DFT results

Within GGA-PBEsol, Co_Si in eta-Fe5Si3 (1 in every 12 substituted) is found to have a DOS within ~0.4 eV of EF of 0.885 states/eV per atom, a spin polarization near EF of -30.56 %, a total magnetic moment per cell of 32.82 μ_B and a largest atomic spin magnetic moment of 2.179 μ_B.